Computed values

Calculations on Al–Me-amd bond scission in Al(Me-amd)Cl2* to AlCl2* + Me-amd* on the Al/Ru-terminated RuAl(110) slab (Me-amd: N,N'-dimethylacetamidinate) with rev-vdW-DF2 yield an Al-N separation at the saddle point for the dissociating bond of 2.61 Å, a magnitude of the TS imaginary frequency with the slab atoms held fixed of 8 cm-1, a net atomic Bader charges summed over the adsorbate in the transition state of -0.67 e and a ZPE difference between transition state and initial state of -0.02 eV.